First-principles data

* MnAgZn2 in No. 123: DFT (r2SCAN) V_zz(Zn) -0.92 ×10²¹ V/m², electric field gradient asymmetry η at the zinc nucleus 0.00, Zn NQCC (absolute value) 2.71 MHz, frequency of the uppermost Zn NQR line 0.814 MHz
* RhInBi in F-43m: DFT (r2SCAN) N_4d(E_F) of Rh in states/(eV·Rh atom) 0.37, N_5s(E_F) of In in states/(eV·In atom) 0.042, N_5p(E_F) of In in states/(eV·In atom) 0.28, N_6s(E_F) of Bi in states/(eV·Bi atom) 0.039, N_6p(E_F) of Bi in states/(eV·Bi atom) 0.44